Simulation summary

## orthorhombic AlAg₃ (Cmmm), using the Zn₃Al cell parameters
r2SCAN results
phonon-limited resistivity at 300 K: 4.2 μΩ cm
lab value: unstrained AlAg3 (P4332): resistivity = 36.4 μΩ cm (298 K, printed as conductivity)

## ZrNbTiN3 (P-3m1)
r2SCAN results
remark: doubtful
phonon-limited resistivity at 300 K: 97.6 μΩ cm

## hexagonal AgCuSr (P6̄m2)
PBEsol results
phonon-limited resistivity at 300 K: 8.7 μΩ cm

## Y2Sc2CSb2 (I4/mmm)
PBEsol results
phonon-limited resistivity at 300 K: 70.1 μΩ cm

## tetragonal Cu₂RhTa (I4̄m2)
PBEsol results
phonon-limited resistivity at 300 K: 58.7 μΩ cm

## tetragonal PtLaBN (P4/nmm)
PBEsol results
remark: doubtful
phonon-limited resistivity at 300 K: 25.5 μΩ cm

## hexagonal Ag₂ZnPt (P6̄m2), using the PtAuAg₂ cell parameters
PBEsol results
phonon-limited resistivity at 300 K: 6.5 μΩ cm

## HfNbZn6 (P4/mmm)
r2SCAN results
phonon-limited resistivity at 300 K: 27.3 μΩ cm

## tetragonal AlAg (I4₁/amd)
r2SCAN results
phonon-limited resistivity at 300 K: 9.3 μΩ cm

## trigonal MoTiZr (P3m1)
r2SCAN results
phonon-limited resistivity at 300 K: 57.5 μΩ cm

## trigonal Cu₂YMgSi₂ (P3̄m1)
PBEsol results
phonon-limited resistivity at 300 K: 21.4 μΩ cm

## orthorhombic ZnAuSr (Imma), using the SrRhZn cell parameters
PBEsol results
phonon-limited resistivity at 300 K: 17.9 μΩ cm

## hexagonal Zn₃PdY₃Si₂ (P6̄2m)
r2SCAN results
phonon-limited resistivity at 300 K: 66.4 μΩ cm

## rhombohedral CuNiIrBa (R3m)
PBEsol results
phonon-limited resistivity at 300 K: 22.9 μΩ cm

## ScTi5 (P-62m)
PBEsol results
phonon-limited resistivity at 300 K: 65.1 μΩ cm

## cubic NiCo₃Si₈ (Pm3̄m), under biaxial strain of +4.5% in the (110) plane, other dimensions fixed
PBEsol results
phonon-limited resistivity at 300 K: 15.3 μΩ cm

## tetragonal CdZr₂Sc₂ (I4/mmm)
r2SCAN results
phonon-limited resistivity at 300 K: 71.0 μΩ cm

## orthorhombic AlLa₂Si₂ (Immm), using the La₂InSi₂ cell parameters
PBEsol results
phonon-limited resistivity at 300 K: 77.0 μΩ cm

## hexagonal AlTi₅C₂ (P6̄m2)
PBEsol results
phonon-limited resistivity at 300 K: 30.7 μΩ cm

## monoclinic Ru₂W₂CN (Pm)
r2SCAN results
phonon-limited resistivity at 300 K: 64.2 μΩ cm

## tetragonal Cu₃Rh (I4/mmm)
PBEsol results
phonon-limited resistivity at 300 K: 23.2 μΩ cm

## orthorhombic PdV (Pmma)
PBEsol results
phonon-limited resistivity at 300 K: 29.2 μΩ cm

## tetragonal Y₄Lu (I4/m), using the LaY₄ cell parameters
r2SCAN results
phonon-limited resistivity at 300 K: 78.6 μΩ cm

## Pt2Ni2GeSi (P4mm)
r2SCAN results
phonon-limited resistivity at 300 K: 10.6 μΩ cm

## La2C (P-3m1), on the lattice of Y2C
r2SCAN results
remark: doubtful
phonon-limited resistivity at 300 K: 52.6 μΩ cm

## hexagonal AlNb (P6₃/mmc)
r2SCAN results
phonon-limited resistivity at 300 K: 17.7 μΩ cm

## TaHfMo2P4 (Amm2)
r2SCAN results
phonon-limited resistivity at 300 K: 30.6 μΩ cm

## rhombohedral AlZn₂AuY₄ (R3̄m)
PBEsol results
phonon-limited resistivity at 300 K: 60.6 μΩ cm

## rhombohedral MoWTaAs₃ (R3), using the TaWMoP₃ cell parameters
PBEsol results
phonon-limited resistivity at 300 K: 13.1 μΩ cm

## tetragonal NiRuSi₂ (P4mm)
r2SCAN results
phonon-limited resistivity at 300 K: 48.7 μΩ cm

## rhombohedral Ga₂Mg₂BaLi₂ (R3̄m)
r2SCAN results
phonon-limited resistivity at 300 K: 43.6 μΩ cm

## cubic AgCu₄Y (F4̄3m), using the YPd₄Ag cell parameters
r2SCAN results
phonon-limited resistivity at 300 K: 38.9 μΩ cm